Simulation summary

- the reaction Mo(C6H6)2(g) + 3 (CH3)2NNH2(g) → Mo(s) + 3 CH3NCH2(g) + 9/2 C2H4(g) + 3 HCN(g): rev-vdW-DF2 (remark: this method missed its lab check, putting depositions too far uphill) electronic energy of reaction 5.15 eV, Gibbs free energy change at 200 °C for gaseous reactants and products each at 1 bar -1.13 eV, Gibbs free energy change at 300 °C for gaseous reactants and products each at 1 bar -2.29 eV, Gibbs free energy change at 400 °C for gaseous reactants and products each at 1 bar -3.44 eV
- reaction Rh(CH2CHCH2)(CO)2(g) + 6 HCOOH(g) → Rh(s) + 11 CO(g) + 11/2 H2(g) + 3 H2O(g): rev-vdW-DF2 (remark: this method missed its lab check, putting depositions too far uphill) electronic energy of reaction 10.79 eV, Gibbs free energy change at 200 °C for gaseous reactants and products each at 1 bar 0.85 eV, Gibbs free energy change at 300 °C for gaseous reactants and products each at 1 bar -0.87 eV, Gibbs free energy change at 400 °C for gaseous reactants and products each at 1 bar -2.60 eV
- reaction Pt(CH2CHCH2)2(g) + 2 SiH3Cl(g) → PtSi(s) + 2 CH3CHCH2(g) + SiCl2(g) + 2 H2(g): r²SCAN+rVV10//rev-vdW-DF2 (remark: this method missed its lab check, putting depositions too far uphill) electronic energy of reaction -1.92 eV, Gibbs free energy change at 200 °C for gaseous reactants and products each at 1 bar -3.28 eV, Gibbs free energy change at 300 °C for gaseous reactants and products each at 1 bar -3.57 eV, Gibbs free energy change at 400 °C for gaseous reactants and products each at 1 bar -3.85 eV
- reaction 2 Ru(tmm)(CO)3(g) + 7 SiH2Cl2(g) → Ru2Si3(s) + 4 SiCl2(g) + 4 C2H2(g) + 6 CO(g) + 6 H2(g) + 6 HCl(g), tmm: trimethylenemethane: optB88-vdW//rev-vdW-DF2 (remark: this method missed its lab check, putting depositions too far uphill) electronic energy of reaction 21.03 eV, Gibbs free energy change at 200 °C for gaseous reactants and products each at 1 bar 8.20 eV, Gibbs free energy change at 300 °C for gaseous reactants and products each at 1 bar 5.84 eV, Gibbs free energy change at 400 °C for gaseous reactants and products each at 1 bar 3.48 eV
- reaction Ir(CH2CHCH2)(CO)3(g) → Ir(s) + 1/2 CH3CHCH2(g) + 1/2 CH2CCH2(g) + 3 CO(g): RPBE//rev-vdW-DF2 (remark: this method missed its lab check, putting depositions too far uphill) electronic energy of reaction 2.17 eV, Gibbs free energy change at 200 °C for gaseous reactants and products each at 1 bar -0.10 eV, Gibbs free energy change at 300 °C for gaseous reactants and products each at 1 bar -0.54 eV, Gibbs free energy change at 400 °C for gaseous reactants and products each at 1 bar -0.96 eV
- reaction MoOCl4(g) + 5 SiH3Cl(g) → MoSi2(s) + 2 SiCl2(g) + SiO(g) + 5 H2(g) + 5 HCl(g): rev-vdW-DF2 (remark: this method missed its lab check, putting depositions too far uphill) electronic energy of reaction 3.67 eV, Gibbs free energy change at 200 °C for gaseous reactants and products each at 1 bar -0.78 eV, Gibbs free energy change at 300 °C for gaseous reactants and products each at 1 bar -1.63 eV, Gibbs free energy change at 400 °C for gaseous reactants and products each at 1 bar -2.48 eV
- reaction Cu(acac)2(g) + 4 Al(C2H5)3(g) → CuAl2(s) + 2 Al(C2H5)2(acac)(g) + 8 C2H4(g) + 4 H2(g), acac: acetylacetonate: rev-vdW-DF2 (remark: this method missed its lab check, putting depositions too far uphill) electronic energy of reaction 1.32 eV, Gibbs free energy change at 200 °C for gaseous reactants and products each at 1 bar -5.01 eV, Gibbs free energy change at 300 °C for gaseous reactants and products each at 1 bar -6.10 eV, Gibbs free energy change at 400 °C for gaseous reactants and products each at 1 bar -7.19 eV
- reaction 5 MoO2Br2(g) + 8 SiCl4(g) + 21 H2(g) → Mo5Si3(s) + 5 SiBr2Cl2(g) + 22 HCl(g) + 10 H2O(g): optB88-vdW//rev-vdW-DF2 (remark: this method missed its lab check, putting depositions too far uphill) electronic energy of reaction 12.12 eV, Gibbs free energy change at 200 °C for gaseous reactants and products each at 1 bar 10.44 eV, Gibbs free energy change at 300 °C for gaseous reactants and products each at 1 bar 9.70 eV, Gibbs free energy change at 400 °C for gaseous reactants and products each at 1 bar 9.00 eV
- reaction 1/2 [RuCl4]2(g) + 4 HI(g) → Ru(s) + 2 I2(g) + 4 HCl(g): optB88-vdW//rev-vdW-DF2 (remark: this method missed its lab check, putting depositions too far uphill) electronic energy of reaction -1.17 eV, Gibbs free energy change at 200 °C for gaseous reactants and products each at 1 bar -1.97 eV, Gibbs free energy change at 300 °C for gaseous reactants and products each at 1 bar -2.14 eV, Gibbs free energy change at 400 °C for gaseous reactants and products each at 1 bar -2.31 eV
- reaction Ni(acac)2(g) + 2 SiH3Cl(g) → NiSi2(s) + 2 CH3C(O)CHCCH2(g) + H2(g) + 2 HCl(g) + 2 H2O(g), acac: acetylacetonate: RPBE//rev-vdW-DF2 (remark: this method missed its lab check, putting depositions too far uphill) electronic energy of reaction 3.07 eV, Gibbs free energy change at 200 °C for gaseous reactants and products each at 1 bar -0.08 eV, Gibbs free energy change at 300 °C for gaseous reactants and products each at 1 bar -0.70 eV, Gibbs free energy change at 400 °C for gaseous reactants and products each at 1 bar -1.32 eV
- the reaction Ti(CH3)Cl3(g) + 4 SiH2I2(g) → TiSi2(s) + 3/2 SiCl2(g) + 1/2 SiI2(g) + CH4(g) + 7 HI(g): r²SCAN+rVV10//rev-vdW-DF2 (remark: this method missed its lab check, putting depositions too far uphill) electronic energy of reaction 6.96 eV, Gibbs free energy change at 200 °C for gaseous reactants and products each at 1 bar 3.76 eV, Gibbs free energy change at 300 °C for gaseous reactants and products each at 1 bar 3.16 eV, Gibbs free energy change at 400 °C for gaseous reactants and products each at 1 bar 2.56 eV
- reaction 3 RhF6(g) + 17 SiH3Cl(g) → Rh3Si4(s) + 9/2 SiF4(g) + 17/2 SiCl2(g) + 51/2 H2(g): rev-vdW-DF2 (remark: this method missed its lab check, putting depositions too far uphill) electronic energy of reaction -39.54 eV, Gibbs free energy change at 200 °C for gaseous reactants and products each at 1 bar -50.74 eV, Gibbs free energy change at 300 °C for gaseous reactants and products each at 1 bar -52.83 eV, Gibbs free energy change at 400 °C for gaseous reactants and products each at 1 bar -54.95 eV
- reaction NiCp(NO)(g) + 2 Al(CH3)3(g) → NiAl(s) + Al(CH3)2Cp(g) + HCN(g) + CO(g) + 3/2 H2(g) + 2 CH4(g): RPBE//rev-vdW-DF2 (remark: this method missed its lab check, putting depositions too far uphill) electronic energy of reaction -1.35 eV, Gibbs free energy change at 200 °C for gaseous reactants and products each at 1 bar -3.52 eV, Gibbs free energy change at 300 °C for gaseous reactants and products each at 1 bar -3.90 eV, Gibbs free energy change at 400 °C for gaseous reactants and products each at 1 bar -4.29 eV
- the reaction W((CH3)3CN)2(N(CH3)2)2(g) + 5 SiH2I2(g) → WSi2(s) + 2 CH3C(CH2)CH3(g) + 2 CH3NCH2(g) + 3 SiI2(g) + 2 H2(g) + 2 NH3(g) + 4 HI(g): RPBE//rev-vdW-DF2 (remark: this method missed its lab check, putting depositions too far uphill) electronic energy of reaction 6.50 eV, Gibbs free energy change at 200 °C for gaseous reactants and products each at 1 bar -0.18 eV, Gibbs free energy change at 300 °C for gaseous reactants and products each at 1 bar -1.45 eV, Gibbs free energy change at 400 °C for gaseous reactants and products each at 1 bar -2.73 eV
- reaction Ni(CH2CHCH2)Cp(g) + SiH4(g) → NiSi(s) + 8/5 CpH(g) + 11/5 H2(g): optB88-vdW//rev-vdW-DF2 (remark: this method missed its lab check, putting depositions too far uphill) electronic energy of reaction -1.28 eV, Gibbs free energy change at 200 °C for gaseous reactants and products each at 1 bar -2.37 eV, Gibbs free energy change at 300 °C for gaseous reactants and products each at 1 bar -2.57 eV, Gibbs free energy change at 400 °C for gaseous reactants and products each at 1 bar -2.78 eV
- reaction [RuCl2(CO)3]2(g) → 2 Ru(s) + 3 C(s) + 3 CO2(g) + 2 Cl2(g): r²SCAN+rVV10//rev-vdW-DF2 (remark: this method missed its lab check, putting depositions too far uphill) electronic energy of reaction 2.83 eV, Gibbs free energy change at 200 °C for gaseous reactants and products each at 1 bar 0.57 eV, Gibbs free energy change at 300 °C for gaseous reactants and products each at 1 bar 0.13 eV, Gibbs free energy change at 400 °C for gaseous reactants and products each at 1 bar -0.30 eV